Computed values

| Formula | Space group | Theory | Result |
|---|---|---|---|
| Heusler Pd2MgSb | - | the bands' velocities (r2SCAN, with PBEsol's spin-orbit correction) | r2SCAN plasma frequency 5.82 eV |
| GaZr3N | Cmcm, No. 63 | r2SCAN | r2SCAN plasma frequency 3.84 eV; r2SCAN resistivity of a square wire of width 8 nm at 300 K 23.7 uOhm cm; r2SCAN electron-phonon resistivity at 77 K in the Ziman approximation 4.40 uOhm cm; electron transport lifetime τtr at 300 K (Drude model, r2SCAN) 9.9 fs; phonon-limited temperature coefficient of resistivity α (300 K) 0.380 % per K; r2SCAN electrical resistivity anisotropy ratio (max/min) 5.22 |
| Hg2La5 | C2/c, No. 15 | r2SCAN | r2SCAN plasma frequency 1.94 eV; r2SCAN resistivity of a square wire of width 8 nm at 300 K 346.4 uOhm cm; r2SCAN electron-phonon resistivity at 77 K in the Ziman approximation 73.87 uOhm cm; electron transport lifetime τtr at 300 K (Drude model, r2SCAN) 4.1 fs; r2SCAN relative temperature coefficient of the electron-phonon resistivity, d(ln ρ)/dT, at 300 K 0.338 % per K; ρ_max/ρ_min over crystal directions 1.08 |
| HfZr | P-6m2 | the bands' velocities (r2SCAN, with PBEsol's spin-orbit correction) | r2SCAN plasma frequency 3.83 eV |
| MoW | Cmmm, No. 65 | r2SCAN | r2SCAN plasma frequency 7.94 eV; r2SCAN resistivity of a square wire of width 8 nm at 300 K 14.1 uOhm cm; r2SCAN electron-phonon resistivity at 77 K in the Ziman approximation 0.62 uOhm cm; electron transport lifetime τtr at 300 K (Drude model, r2SCAN) 14.6 fs; r2SCAN relative temperature coefficient of the electron-phonon resistivity, d(ln ρ)/dT, at 300 K 0.377 % per K; r2SCAN electrical resistivity anisotropy ratio (max/min) 1.01 |
| PtTe | R-3m, No. 166 | the bands' velocities (r2SCAN, with PBEsol's spin-orbit correction) | r2SCAN plasma frequency 5.43 eV |
| BiNi2Sr5 | I4/mcm, No. 140 | the bands' velocities (r2SCAN, with PBEsol's spin-orbit correction) | r2SCAN plasma frequency 1.65 eV |
| Pr2Au3In5 | Cmc21 | r2SCAN | r2SCAN plasma frequency 3.12 eV; r2SCAN resistivity of a square wire of width 8 nm at 300 K 50.6 uOhm cm; r2SCAN electron-phonon resistivity at 77 K in the Ziman approximation 14.45 uOhm cm; electron transport lifetime τtr at 300 K (Drude model, r2SCAN) 7.7 fs; r2SCAN relative temperature coefficient of the electron-phonon resistivity, d(ln ρ)/dT, at 300 K 0.341 % per K; ρ_max/ρ_min over crystal directions 3.66 |